Simulation summary

[PBEsol ΔSCF on r2SCAN+rVV10 geometries] bare amorphous InGaZnO4, surface Zn atom (bonded to 3 O, and to F of the adsorbate; 1.5 Å below the adsorbate-free surface's top heavy atom) beside intact adsorbed MoF6, coverage 0.86 per nm² (remark: its lab check passed, but had no case like this; one small patch, and a learned potential made the glass; partly dissociated, with a bond stretched by over 18%; a bond of the surface opens): core-level Zn 2p3/2 binding-energy shift (relative to the substrate's own line) = 0.39 eV
[r2SCAN+rVV10] amorphous SiO2 with a surface OH concentration of 4.1 per nm², reaction O-H* + O-SiH(NMe2)2* → (O)2SiH(NMe2)* + HNMe2 (later ligand exchange; following O-H* + SiH(NMe2)3 → O-SiH(NMe2)2* + HNMe2; the grafted Si is bonded to one O of the surface), surface supercell of 1.45 nm² (remark: one patch of a glass that a learned potential made): length of the new Si-O bond in the product = 1.66 Å